1. InGaZnO₄ in a low-density amorphous state at 4.75 g/cm³, O atom (bonded to 1 In and 2 Ga; 3.77 Å from the defect) at interstitial H (charge +1; as a hydroxyl; nearest metals Zn at 2.4 Å, In at 2.5 Å, Zn at 2.6 Å, Ga at 3.3 Å and Ga at 3.7 Å): r2SCAN (remark: such values missed their lab check; a learned potential made the glass) oxygen-17 quadrupolar coupling C_Q 5.89 MHz, quadrupolar asymmetry 0.46
2. quartz (SiO₂) (P3₂21, no. 154), C_Si–Naᵢ complex, charge +1, C1 symmetry, local vibrational mode: the 5th highest of 5, in a phonon gap: r2SCAN (remark: its lab check passed, but had no case like this; may lie within the host's longitudinal optical band) harmonic isotopic shift Δν relative to ¹²C on ¹³C labeling of the defect's C atom -6.2 cm⁻¹
3. dissociative electron attachment to gas-phase AlH₂(SH) producing AlH₂⁻ and SH: r2SCAN-D4//ωB97X-D3(BJ) (remark: not checked against measurements) thermochemical threshold at 0 K 3.06 eV
4. single Ru adatom supported on a WS₂ monolayer sheet: rev-vdW-DF2 (remark: the same calculation in r2SCAN+rVV10 missed its lab check on metal adatoms) adsorption energy relative to the free atom (negative = bound) -2.875 eV
5. Si(100)-(2×1):H with one H per dimer atom, reaction [C4H9O3P]H* + MoCl5 → [C4H9O3P]MoCl4* + HCl at a full inhibitor layer of butylphosphonic acid (bound by BuPO3H2 + H* → PC4H10O3* + H2; 5.1 per nm²), less one molecule per cell,, surface cell area 1.18 nm², p = 10 Pa: transition-state theory on r2SCAN+rVV10 (remark: not checked against measurements; from a constrained structure, not a true saddle; the true top may be higher; with estimated vibrations) log10 of the net rate per site in s⁻¹ at 250 °C, for this reaction in the absence of competing ones -1.1, log10 of the net rate per site in s⁻¹ at 400 °C, for this reaction in the absence of competing ones -0.9, log10 of the net rate per site in s⁻¹ at 550 °C, for this reaction in the absence of competing ones -0.7
6. shorted FeCAP made of (001)-oriented Pca21 Hf₀.₅Zr₀.₅O₂ and Mo(110) electrodes, monodomain layer 8 cation planes thick, ordered cation sublattice, abrupt junctions, bcc Mo strained to be commensurate with the layer, P measured from cubic fluorite, O-rich upper interface (1/6 extra per outermost cation), polarized away from it: PBEsol on r2SCAN+rVV10 geometries (remark: not checked against measurements; includes any change in the interface's reconstruction) uncorrected ΔE_ox (stoichiometric → oxidised interface, vs. O₂ at 0 K) -3.92 eV per O added
7. wurtzite GaN with 41.7% Sc on the cation sublattice, (0001)-oriented film at -1% epitaxial strain, biaxial, one Ga₂₈Sc₂₀N₄₈ special quasirandom structure, uniform switching through the hexagonal layered (h-BN-type) phase: PBEsol half of the polarisation reversal 2P_s along the c-axis 117.4 μC/cm²
8. carbon impurity at the CSL Σ7 (213̄0)[0001] symmetric tilt boundary in close-packed hexagonal ruthenium, solute coverage of one atom per 0.61 nm²: r2SCAN (remark: only its sign was checked against measurements; the host has moments that may be an artifact) ΔW_sep per solute atom (Rice-Wang), solute at the most stable site of either fracture surface, negative for embrittlement -0.34 eV, change in work of separation per unit area (solute at its most stable site on either fracture surface) -0.09 J/m²
9. the reaction Al(N(CH3)3)* → Al* + N(CH3)3* on Cu(111): harmonic transition-state theory on RPBE//rev-vdW-DF2 base-10 logarithm of the forward reaction rate constant in s⁻¹ at 200 °C 4.6, base-10 logarithm of the forward reaction rate constant in s⁻¹ at 300 °C 6.2, base-10 logarithm of the forward reaction rate constant in s⁻¹ at 400 °C 7.3, log10(k_rev/s⁻¹) at 300 °C, per site at unit coverages 13.1
10. O vacancy near the interface of m-HfO₂(001) on a-SiO₂, 2.2 Å into the amorphous SiO2 from interface 1, total charge +1, reaction: among the atoms of Si-H-Si, a step that breaks Hf-O, Hf-O, Si-O, Si-O and Si-H and forms Si-Si and O-H: HISS + transition-state theory with a kT/h prefactor (remark: one path at one site in one model; a more direct path may be much lower; may include a change elsewhere in the stack; not checked against measurements) common logarithm of the forward rate coefficient in s⁻¹, with zero-point correction, at 125 °C -34.6, common logarithm of the forward rate coefficient in s⁻¹, with zero-point correction, at 400 °C -15.0
11. aqueous [MoOF4(H2O)], distorted octahedral, singlet: B3LYP-D4/C-PCM with no outer waters d(Mo–F) 1.870 Å, Mo–O(oxido) bond length 1.657 Å, Mo–OH2 bond length 2.331 Å
12. TiN(111) covered by a complete O layer continuing the N sublattice, with H on one third of the O atoms, reaction O-H* + MoO2Cl2 → O-MoOCl2(OH)* at a full inhibitor layer of trimethoxy(propyl)silane (bound by Si(nPr)(OMe)3 + H* → SiC5H13O2* + CH4O; 1.8 per nm²), surface cell area 1.62 nm², p = 10 Pa: transition-state theory on optB88-vdW//r2SCAN+rVV10 (remark: not checked against measurements; from a constrained structure, not a true saddle; the adsorbed precursor is ionized, so this holds only at about one per cell; with estimated vibrations) log10[k(400 °C)/s⁻¹] for the adsorbed precursor state reacting 11.8
13. non-crystalline In-Ga oxide of metal composition In:Ga = 1:5, Ga atom (bonded to 4 O; 2.31 Å from the defect) at an O vacancy holding two H (charge +2; as one H on metal and a hydroxyl; the missing O was bonded to 3 Ga; nearest metals Ga at 2.0 Å, Ga at 2.2 Å, Ga at 2.6 Å, Ga at 3.2 Å and Ga at 3.4 Å): r2SCAN (remark: such values missed their lab check; a learned potential made the glass; the sign means little, as η is near 1) nuclear quadrupole coupling constant C_Q of ⁷¹Ga -6.3 MHz, quadrupolar asymmetry 0.96
14. the reaction MoOBr2* → MoBr2* + O* on Si-terminated tetragonal MoSi2(112): optB88-vdW//rev-vdW-DF2 (remark: this method puts whole depositions too far uphill) reaction energy at infinite separation of the adsorbed species -0.62 eV
15. slab model of the tetragonal Hf₀.₅Zr₀.₅O₂ (001) surface (P42/nmc, free-standing, 4 cation layers), orientation given in the axes of a 3.6 × 3.6 × 5.2 Å cell, Hf planes alternating with Zr planes, 2 H₂O per surface, in-plane cell area 26 Å²: HSE06 on r2SCAN+rVV10 geometries (remark: not checked against measurements; it may have no barrier to the lower form; sensitive to the arrangement of H; only metastable; the k-mesh can miss a band edge) surface ionization potential on the side where the vacuum level lies higher 6.46 eV, ionization potential (IP) at the face with the lower vacuum level 5.87 eV, EA (higher-vacuum-level surface) 1.26 eV, electron affinity of the surface with the lower vacuum level 0.67 eV, calculated E_gap (counting any surface states) 5.20 eV
16. I + Ir system (two neutral atoms in free space), lowest-energy state found, with respect to the isolated atoms: scalar-relativistic r2SCAN (remark: not checked against measurements; lacks spin-orbit coupling, which matters here) interatomic potential at 2 Å -0.172 eV, interatomic potential at 2.2 Å -2.363 eV
17. CH₃N(CH₃)CH₂CHN(CH₃)CH₃ adsorbed on the Al/Co-terminated CoAl(110) surface: rev-vdW-DF2 shortest adsorbate-to-substrate N–Al bond distance 2.09 Å, shortest adsorbate-to-substrate C–Co bond distance 2.06 Å, shortest adsorbate-to-substrate C–Al bond distance 2.46 Å, shortest adsorbate-to-substrate H–Co bond distance 1.70 Å, maximum C–N bond distance in the adsorbate 1.53 Å, r(C–H) within the adsorbate 1.19 Å
18. polar orthorhombic (Pca21) Hf0.5Zr0.5O2 with Mg on 3.12% of the cation sites and W on 3.12% of the cation sites, stress-free, one quasi-random Hf15Zr15MgWO64 cell: r2SCAN (remark: not checked against measurements) bulk modulus (Voigt–Reuss–Hill average) 194 GPa, VRH shear modulus 106 GPa
19. Cl⁺ fragment ion production via e⁻ + AlHCl₂ → AlHCl + Cl⁺ + 2e⁻ in the gas phase: B2GP-PLYP-D3(BJ)//ωB97X-D3(BJ) (remark: not checked against measurements) thermochemical threshold at 0 K 17.88 eV
20. monoclinic HfO₂, interstitial molybdenum (Moᵢ) diffusion, path: the lowest for long-range travel along one line, charge +2: PBEsol (remark: a rival form or path lies close; the supercell may bias an open shell's anisotropy; not checked against measurements) ∂E_m/∂ε_biax in the (001) plane, tensile strain positive -167 meV/%, strain coefficient of the migration energy under uniaxial tension along [100] -107 meV/%
21. gaseous CoO(OH)2, name: dihydroxooxocobalt: r2SCAN-D4//ωB97X-D3(BJ) (remark: not checked against measurements) IP_ad (cation rearranges during geometry optimization) 10.74 eV, E(neutral) − E(anion) with both at the neutral equilibrium geometry 1.63 eV, AEA 2.54 eV, first VDE of the corresponding monoanion 3.44 eV
22. phosphosilicate glass (PSG) with P:Si = 1:8 (Si₃₂P₄O₇₄ model), reaction Si-O + H2O → Si-OH + H-O of one molecule with one Si-O bond, at one typical 1.6 Å bond of the attacked SiO4 unit, leaving O shared by 2 Si with a bond angle of 161°, transition-state values: r2SCAN+rVV10 (remark: the glass is a bond-switching model) net atomic charge on the attacked Si (Bader) 3.26 e, Bader charge q(O) of the leaving atom -1.50 e, Bader effective charge of the O atom originating from the molecule -1.42 e, Bader charge on the transferred H atom 0.68 e
23. amorphous In-Zn oxide (In:Zn = 1:3), Zn atom (bonded to 4 O; 2.30 Å from the defect) at interstitial H (charge -1; as a hydroxyl; nearest metals Zn at 2.3 Å, Zn at 2.3 Å, Zn at 2.4 Å, Zn at 2.5 Å and Zn at 2.7 Å): r2SCAN (remark: such values missed their lab check; a learned potential made the glass; it may ionize in a larger cell; metals trap two of the electrons, and in HSE06 such forms are almost never as stable as charge +1; includes a lasting rearrangement of the glass) QCC C_Q for Zn-67 26.3 MHz, quadrupolar asymmetry 0.73
24. 4-layer stack of BN in Ab Bc Ca Ab stacking, notation starts at the bottom, capitals mark anions, charge added by symmetric dual gating, carriers thermalized at 300 K, structure kept fixed: rev-vdW-DF2 with spin-orbit coupling (remark: not checked against measurements; rough if the carriers fill a light pocket) E_F − E_VBM at a hole doping of 3×10¹³ cm⁻² -1 meV, E_F − E_VBM at a hole doping of 1×10¹³ cm⁻² 26 meV, E_F − E_VBM at a hole doping of 0.3×10¹³ cm⁻² 53 meV